{"compound": "MgO", "space_group": "Fm-3m", "system": "primary Mg recoil, 184-atom simulation box at 0 K, 6 bonded O neighbours, impulse along [-1 0.09 0.76] at 37° to the direction towards one of them, Mg atom 2.9 Å forward along the recoil axis and 0.5 Å off it", "method": "r2SCAN molecular dynamics", "maximum kinetic energy of any atom other than the PKA at a recoil energy of 11.9 eV [eV]": 2.0, "maximum kinetic energy of any atom other than the PKA at a recoil energy of 17.2 eV [eV]": 3.8, "maximum kinetic energy of any atom other than the PKA at a recoil energy of 20.6 eV [eV]": 5.4, "maximum kinetic energy of any atom other than the PKA at a recoil energy of 24.8 eV [eV]": 7.7, "maximum kinetic energy of any atom other than the PKA at a recoil energy of 29.7 eV [eV]": 10.8, "maximum kinetic energy of any atom other than the PKA at a recoil energy of 35.7 eV [eV]": 15.0}
{"compound": "WSe2", "system": "primary Se recoil, polytype 2H, knock-on atom with 3 bonds to W, 150-atom box at 0 K, r2SCAN+rVV10 cell parameters, knock-on direction roughly 3° from [000-1] and 128° away from heading toward a bonded neighbor, W atom 4.9 Å ahead lying 0.2 Å off the launch axis", "method": "r2SCAN molecular dynamics", "maximum kinetic energy of any atom other than the PKA at a recoil energy of 6.91 eV [eV]": 1.2, "maximum kinetic energy of any atom other than the PKA at a recoil energy of 8.29 eV [eV]": 1.4, "maximum kinetic energy of any atom other than the PKA at a recoil energy of 9.95 eV [eV]": 1.3, "maximum kinetic energy of any atom other than the PKA at a recoil energy of 11.9 eV [eV]": 0.9, "maximum kinetic energy of any atom other than the PKA at a recoil energy of 14.3 eV [eV]": 1.2, "maximum kinetic energy of any atom other than the PKA at a recoil energy of 17.2 eV [eV]": 1.9}
{"compound": "GaSb", "space_group": "F-43m", "system": "primary Sb recoil, 144-atom simulation box at 0 K, 4 bonded Ga neighbours, impulse along [-0.08 -1 -0.75] at 33° to the direction towards one of them, Sb atom 4.3 Å forward along the recoil axis and 0.7 Å off it", "method": "r2SCAN molecular dynamics", "maximum kinetic energy of any atom other than the PKA at a recoil energy of 17.2 eV [eV]": 4.6}